Calculations on FeH4N2O4P (space group Pccn, No. 56) with r2SCAN meta-GGA yield an energy of formation of -1.17 eV/atom.

With r2SCAN meta-GGA, we obtain for Al5P3Se3 (space group Pmm2, No. 25) an energy of formation of -0.86 eV/atom.

Calculations on La2Rh4GeSb3 (space group P-4m2) with r2SCAN meta-GGA yield an energy of formation of -0.95 eV/atom.

Calculations on Sr2Pd3Ag (space group P63/mmc) with r2SCAN meta-GGA yield an energy of formation of -0.55 eV/atom.

Calculations on Na5PuO6 (space group C2/m) with r2SCAN+U yield an energy of formation of -2.15 eV/atom.

Calculations on Cl5MnSrTl (space group C2/c, No. 15) with r2SCAN+U+rVV10 yield an energy of formation of -1.90 eV/atom.

Calculations on GeIr2Sb (space group Pmc21, No. 26) with r2SCAN meta-GGA yield an energy of formation of -0.29 eV/atom.

With r2SCAN+rVV10, we obtain for CZn (space group P-3m1, No. 164) an energy of formation of 0.09 eV/atom.

With r2SCAN meta-GGA, we obtain for In3Y2 (space group Cmce, No. 64) an energy of formation of -0.50 eV/atom.

With r2SCAN meta-GGA, we obtain for GeKO5Pa (space group C2/c, No. 15) an energy of formation of -2.80 eV/atom.

Calculations on GeHgO6W (space group P312, No. 149) with r2SCAN meta-GGA yield an energy of formation of -1.65 eV/atom.

Calculations on C3Cl2La3 (space group P21/c, No. 14) with r2SCAN meta-GGA yield an energy of formation of -1.30 eV/atom.

Calculations on Th2Zn (space group I4/mcm) with r2SCAN meta-GGA yield an energy of formation of -0.17 eV/atom.

Calculations on potassium tetrafluoroiodate (space group I4/mcm, No. 140) with r2SCAN meta-GGA yield an energy of formation of -2.04 eV/atom.

With r2SCAN meta-GGA, we obtain for K2O6PuSc (space group Fm-3m, No. 225) an energy of formation of -2.71 eV/atom.

Calculations on NbO6Ta2 (space group P42/mnm, No. 136) with r2SCAN meta-GGA yield an energy of formation of -2.83 eV/atom.